Simulation summary

the study of doping limits (r2SCAN, against HSE06's band edges) gives In2CuAgS4 (I-4) an n-type doping limit below the CBM of -0.13 eV and a p-type doping limit relative to the valence band maximum of 0.08 eV.
r²SCAN predicts that Pd2FeSe2 (Ibam) has an incompressibility of 94 GPa.
r²SCAN gives Bi4NbTi4 (I4/m) a G-modulus of 21 GPa and an elastic modulus of 55 GPa.
r2SCAN+rVV10 predicts that AlGa7O12 (P-1) has a net magnetization of 0.00 Bohr magnetons per atom.
r²SCAN predicts that RuGd2LiO6 (P21/c) has a volume per atom of 11.5 Å³/atom.
r²SCAN gives CdCu2GeSe2S2 (C2) a ΔE_f of -0.47 eV/atom.
r2SCAN+U predicts that NaCaMnO4 (Cmcm) has a ΔE_f of -2.19 eV/atom.
r2SCAN+U+rVV10 gives orthorhombic neodymium orthoferrite an incompressibility of 189 GPa.
PET-MAD, on structures that it relaxed and DFT didn't gives the (001) surface of NdIr2Al2 (P4/nmm) (remark: on the first side of (001), next to Ir) a machine-learned force field (MLFF) energy of side-by-side H2 dissociation products at MLFF-optimized geometries of -1.30 eV.
r²SCAN gives Zr5CSb3 (P63/mcm) a volume per atom of 20.0 Å³/atom.
RPBE gives the (0 0 1) NiTiMg surface (P4/nmm) an adsorption energy of atomic nitrogen at the GGA-RPBE level of -0.91 eV.
the study of doping limits (r2SCAN, against HSE06's band edges) gives Ag2MgGeTe4 (I-42m) an n-type doping limit below the CBM of 0.366 eV and a p-type doping limit relative to the valence band maximum of 0.00 eV.